First-principles data

SevenNet-0 (machine-learned potential) gives Fe6Co4PdNi [P4mm, tetragonal] (remark: doubtful: it relaxed to a cell whose proportions differ from the given one's by over 8%) an elastic stiffness constant C44 of 74.41 GPa and a polycrystalline Poisson's ratio ν (Hill average) of 0.326.
PET-MAD-S 1.6 (machine-learned potential) predicts that Mo3PtSeS3Te4 [R3m, rhombohedral] has an elastic stiffness constant C44 of 28.73 GPa, a highest zone-center phonon frequency of the computed cell of 415.4 cm-1, a mixing energy relative to Mo3PtS4Te4 and Mo3PtSe4Te4 in the R3m structure of 8.273 meV/atom, a polycrystalline Poisson's ratio ν (Hill average) of 0.290, a longitudinal sound velocity vl (polycrystalline) of 3.838 km s⁻¹ and an aggregate shear-wave velocity VS of 2.089 km s⁻¹.
MACE-MPA-0 (machine-learned potential) predicts that NbMoCr2C2 [P4mm, tetragonal] has an elastic stiffness constant C44 of 107.8 GPa, a polycrystalline Poisson's ratio ν (Hill average) of 0.309, a longitudinal sound velocity vl (polycrystalline) of 7.907 km s⁻¹, an aggregate shear-wave velocity VS of 4.158 km s⁻¹ and an elastic Debye temperature θD of 616.1 K.
PET-MAD-S 1.6 (machine-learned potential) predicts that Sc2BiTe [R-3m, rhombohedral] has an elastic stiffness constant C44 of 46.39 GPa, a polycrystalline Poisson's ratio ν (Hill average) of 0.265, a longitudinal sound velocity vl (polycrystalline) of 3.919 km s⁻¹, an aggregate shear-wave velocity VS of 2.217 km s⁻¹ and an elastic Debye temperature θD of 246.7 K.
MACE-MPA-0+D3(BJ) (machine-learned potential) gives Na5AsO4Te [P4/nmm] an elastic stiffness constant C44 of 17.42 GPa, a highest zone-center phonon frequency of the computed cell of 822.4 cm-1, a polycrystalline Poisson's ratio ν (Hill average) of 0.296, a longitudinal sound velocity vl (polycrystalline) of 4.296 km s⁻¹, an aggregate shear-wave velocity VS of 2.311 km s⁻¹ and an elastic Debye temperature θD of 284.2 K.
EAM (force field) predicts that TaFe2Pt [I-4m2, tetragonal] has an elastic stiffness constant C44 of 92.92 GPa and a polycrystalline Poisson's ratio ν (Hill average) of 0.398.
DFT (PBEsol) predicts that Y2Pt2Bi [P4/mbm] has an elastic stiffness constant C44 of 41.38 GPa, a polycrystalline Poisson's ratio ν (Hill average) of 0.340, a longitudinal sound velocity vl (polycrystalline) of 3.619 km s⁻¹, an aggregate shear-wave velocity VS of 1.784 km s⁻¹ and an elastic Debye temperature θD of 212.5 K.
PET-MAD-S 1.6 (machine-learned potential) gives TiRhPtAu [I-4m2, tetragonal] an elastic stiffness constant C44 of 101.2 GPa, a polycrystalline Poisson's ratio ν (Hill average) of 0.324, a longitudinal sound velocity vl (polycrystalline) of 4.511 km s⁻¹, an aggregate shear-wave velocity VS of 2.302 km s⁻¹ and an elastic Debye temperature θD of 309.2 K.
DFT (PBEsol) gives HgPo [P3121, trigonal] an elastic stiffness constant C44 of 14.97 GPa, a polycrystalline Poisson's ratio ν (Hill average) of 0.297, a longitudinal sound velocity vl (polycrystalline) of 1.995 km s⁻¹, an aggregate shear-wave velocity VS of 1.073 km s⁻¹ and an elastic Debye temperature θD of 112.5 K.
MACE-MPA-0 (machine-learned potential) gives BaMgSe2O8 [R-3] an elastic stiffness constant C44 of 25.11 GPa, a highest zone-center phonon frequency of the computed cell of 838.2 cm-1, a polycrystalline Poisson's ratio ν (Hill average) of 0.253, a longitudinal sound velocity vl (polycrystalline) of 4.197 km s⁻¹, an aggregate shear-wave velocity VS of 2.413 km s⁻¹ and an elastic Debye temperature θD of 326.3 K.
PET-OMat-S (machine-learned potential) gives KN3 [R-3m, rhombohedral] an elastic stiffness constant C44 of 2.89 GPa, a polycrystalline Poisson's ratio ν (Hill average) of 0.365, a longitudinal sound velocity vl (polycrystalline) of 3.813 km s⁻¹, an aggregate shear-wave velocity VS of 1.760 km s⁻¹ and an elastic Debye temperature θD of 213.0 K.
PET-OMAD-S (machine-learned potential) gives Ta2NbC3 [P-3m1] an elastic stiffness constant C44 of 195.2 GPa, a polycrystalline Poisson's ratio ν (Hill average) of 0.285, a longitudinal sound velocity vl (polycrystalline) of 6.309 km s⁻¹, an aggregate shear-wave velocity VS of 3.459 km s⁻¹ and an elastic Debye temperature θD of 516.7 K.
EAM (force field) gives PtPdNi2 [R-3m] an elastic stiffness constant C44 of 50.38 GPa, a polycrystalline Poisson's ratio ν (Hill average) of 0.358, a longitudinal sound velocity vl (polycrystalline) of 4.325 km s⁻¹, an aggregate shear-wave velocity VS of 2.037 km s⁻¹ and an elastic Debye temperature θD of 291.1 K.
PET-MAD-S 1.6 (machine-learned potential) gives Zr5Se4 [I4/m] an elastic stiffness constant C44 of 43.27 GPa, a polycrystalline Poisson's ratio ν (Hill average) of 0.266, a longitudinal sound velocity vl (polycrystalline) of 4.527 km s⁻¹, an aggregate shear-wave velocity VS of 2.558 km s⁻¹ and an elastic Debye temperature θD of 300.5 K.
DFT (PBEsol) predicts that NaTlCl4 [I41/a] has an elastic stiffness constant C44 of 2.83 GPa, a highest zone-center phonon frequency of the computed cell of 278.0 cm-1, a polycrystalline Poisson's ratio ν (Hill average) of 0.377, a longitudinal sound velocity vl (polycrystalline) of 2.516 km s⁻¹, an aggregate shear-wave velocity VS of 1.119 km s⁻¹ and an elastic Debye temperature θD of 126.7 K.
PET-OMAD-S (machine-learned potential) gives V5Rh4Pd [P4/mmm, tetragonal] an elastic stiffness constant C44 of 119.0 GPa and a polycrystalline Poisson's ratio ν (Hill average) of 0.310.
PET-OMat-S (machine-learned potential) predicts that BaPt4B4 [I4/m] has an elastic stiffness constant C44 of 11.00 GPa, a polycrystalline Poisson's ratio ν (Hill average) of 0.421, a longitudinal sound velocity vl (polycrystalline) of 4.034 km s⁻¹, an aggregate shear-wave velocity VS of 1.492 km s⁻¹ and an elastic Debye temperature θD of 207.2 K.
r2SCAN meta-GGA predicts that Rh4Ni3Ge [I4/mmm, tetragonal] (remark: doubtful) has an elastic stiffness constant C44 of 133.6 GPa, a polycrystalline Poisson's ratio ν (Hill average) of 0.354, a longitudinal sound velocity vl (polycrystalline) of 5.442 km s⁻¹, an aggregate shear-wave velocity VS of 2.586 km s⁻¹ and an elastic Debye temperature θD of 371.0 K.
MACE-MPA-0 (machine-learned potential) gives V2WMo2 [R-3m] an elastic stiffness constant C44 of 119.5 GPa, a polycrystalline Poisson's ratio ν (Hill average) of 0.351, a longitudinal sound velocity vl (polycrystalline) of 6.182 km s⁻¹, an aggregate shear-wave velocity VS of 2.962 km s⁻¹ and an elastic Debye temperature θD of 402.8 K.
r2SCAN meta-GGA gives KMgSbCl6 [P312, trigonal] an elastic stiffness constant C44 of 7.89 GPa, a polycrystalline Poisson's ratio ν (Hill average) of 0.323, a longitudinal sound velocity vl (polycrystalline) of 3.267 km s⁻¹, an aggregate shear-wave velocity VS of 1.669 km s⁻¹ and an elastic Debye temperature θD of 179.7 K.
PET-OMat-S (machine-learned potential) predicts that Au2Cu3In [P-62m] has an elastic stiffness constant C44 of 35.93 GPa, a polycrystalline Poisson's ratio ν (Hill average) of 0.396, a longitudinal sound velocity vl (polycrystalline) of 3.595 km s⁻¹, an aggregate shear-wave velocity VS of 1.495 km s⁻¹ and an elastic Debye temperature θD of 200.6 K.
SevenNet-0 (machine-learned potential) predicts that GdNiAl [P-62m, hexagonal] has an elastic stiffness constant C44 of 30.11 GPa, a polycrystalline Poisson's ratio ν (Hill average) of 0.389, a longitudinal sound velocity vl (polycrystalline) of 4.086 km s⁻¹, an aggregate shear-wave velocity VS of 1.742 km s⁻¹ and an elastic Debye temperature θD of 221.4 K.
PET-OMat-S (machine-learned potential) predicts that Ni8Al [I4/mmm, tetragonal] has an elastic stiffness constant C44 of 124.4 GPa, a polycrystalline Poisson's ratio ν (Hill average) of 0.307, a longitudinal sound velocity vl (polycrystalline) of 6.113 km s⁻¹, an aggregate shear-wave velocity VS of 3.228 km s⁻¹ and an elastic Debye temperature θD of 483.7 K.
PET-OMat-S+D3(BJ) (machine-learned potential) gives Cs5CuAs2 [R-3m, rhombohedral] an elastic stiffness constant C44 of 7.83 GPa, a polycrystalline Poisson's ratio ν (Hill average) of 0.269, a longitudinal sound velocity vl (polycrystalline) of 2.409 km s⁻¹, an aggregate shear-wave velocity VS of 1.354 km s⁻¹ and an elastic Debye temperature θD of 133.4 K.